First-principles data

When an ordered alloy with Ni on 1 of 16 Mo sites in Mo (Im-3m) (neutral Mo15Ni cell of symmetry Pm-3m, in tension along [100], other stresses relaxed) is calculated with DFT (r2SCAN), the separation of the neighboring molybdenum atoms pulled apart most under tensile loading to 11.2% strain is 3.518 Å, the separation of the neighboring molybdenum atoms pulled apart most under tensile loading to 12.5% strain is 3.561 Å, the separation of the neighboring molybdenum atoms pulled apart most under tensile loading to 13.8% strain is 3.599 Å and the separation of the neighboring molybdenum atoms pulled apart most under tensile loading to 15% strain is 3.620 Å.